We ran rVV10 on TiMo2Se6 [P3m1] (-0.5% biaxial strain in the (0001) plane) and found that its lowest optical phonon frequency at Γ (imaginary shown as negative) is 20.22 1/cm. When RaPbSO₆ [P312] is calculated with r2SCAN+rVV10, the electron effective mass is 0.42 mₑ. We ran HSE06 on HfRuGa₅ [P4/mmm] and found that its bulk elastic modulus is 121 GPa. We ran PBEsol on Mg3ZrTi2N6 [C2/m] and found that its bulk elastic modulus is 203 GPa. We ran MS2 on MgGa₂Se₄ [P4̄2m] (remark: doubtful) and found that its hole effective mass (harmonic mean over directions) is 0.856 mₑ. We ran r²SCAN on L1₂-ordered Pt₃Ag (+2% strain along [110], no Poisson relaxation) and found that its mean distance to the closest neighbouring atom is 2.806 Å, its minimum first-shell distance around Ag is 2.806 Å and its maximum distance from Ag to its first-shell neighbors is 2.862 Å. When Zr₂RuIn [P4/mmm] (under an applied pressure of 16 GPa) is calculated with vdW-DF2, the cell volume per atom is 19.2 Å³ per atom. We ran optB86b-vdW on BeCd₂O₃ [Imm2] and found that its ΔE_f is -1.62 eV atom⁻¹. We ran RPA@r2SCAN on beta-RbCuC₂ and found that its ΔE_f is 0.20 eV atom⁻¹. We ran vdW-DF-cx on La₂AuAg₃ [Pmm2] and found that its density of states within about 0.2 eV of the Fermi energy is 0.864 states/eV per atom. When Sn2TaSe4Te2 [C2/m] is calculated with rVV10 (remark: without LO-TO splitting), the highest Γ-point phonon frequency is 192 1/cm. When Al3B3As4Sb2 [P3m1] (+1.5% biaxial strain in the (0001) plane, other dimensions held) is calculated with r²SCAN, the mean distance to the closest neighbouring atom is 2.305 Å, the minimum first-shell distance around Sb is 2.278 Å and the maximum distance from Sb to its first-shell neighbors is 2.540 Å. When HgZn₂S₂Te [Imm2] is calculated with BEEF-vdW, the ΔE_f is -0.47 eV atom⁻¹. When V₂Fe [P3̄m1] (under an applied pressure of 2.5 GPa) is calculated with MACE-MPA-0 (machine-learned potential), the lowest optical phonon frequency at Γ (imaginary shown as negative) is 193.0 1/cm. When Pb2NiF6 [P-3] is calculated with rVV10 (remark: doubtful), the electron effective mass is 2.40 mₑ. When K₂AlH₅ [P4/mmm] is calculated with evGW0@r2SCAN, the calculated VBM–CBM gap is 5.11 eV. We ran LDA on VGe₂ [P6₂22] (same cell size and shape as TiGe₂) (remark: doubtful) and found that its largest single-site spin moment (m_max) is 0.000 μB. We ran PBEsol on BaZrSb₂O₈ [P3̄m1] (same cell size and shape as BaZrP₂O₈) (remark: without LO-TO splitting) and found that its highest Γ-point phonon frequency is 1071 1/cm. When Sn₄AsI₅ [C2/m] is calculated with evGW0@PBEsol, the calculated VBM–CBM gap is 0.70 eV. When Zr₂MoRh [Fm3̄m] is calculated with PET-OMAD-S (machine-learned potential), the cell volume per atom is 17.4 Å³ per atom. We ran HSE06 on CdZnSeTe [I212121] and found that its calculated VBM–CBM gap is 1.59 eV. When Li₄SrN₂ [I4₁/amd] is calculated with PET-OMAD-S (machine-learned potential) (remark: doubtful), the isotropic average of the lattice thermal conductivity tensor at 300 K is 8.461 W/m-K, the κ_lat ⊥ c at 300 K is 10.79 W/m-K, the lattice thermal conductivity in the c direction at 300 K is 3.813 W/m-K and the average lattice thermal conductivity of the isotopically pure crystal at 300 K is 8.690 W/m-K. We ran PBEsol on YIn [Pm-3m] (on the lattice of YAg) and found that its bulk resistivity at room temperature is 27.4 uOhm cm. We ran r2SCAN+D4 on In₅As₂Sb₃ [Imm2] (biaxially strained by -3% in the (001) plane) and found that its strain energy E_s is 13.13 meV atom⁻¹ and its mean in-plane normal stress in the tension-positive convention is -2.261 GPa.